Simulation summary

r2SCAN+rVV10 run on trisilylamine adsorbed on bare monoclinic HfO2(-111), coverage 0.76 per nm², intact (remark: at best metastable, as a reacted form is lower in r2SCAN+rVV10) finished: shortest N(adsorbate)-Hf(surface) bond length = 2.43 Å, shortest H(adsorbate)-Hf(surface) bond length = 2.12 Å, shortest Si(adsorbate)-O(surface) bond length = 1.67 Å, largest-magnitude change in Si-H bond length on adsorption (signed) = 0.244 Å, largest-magnitude change in Si-N bond length on adsorption (signed) = 0.151 Å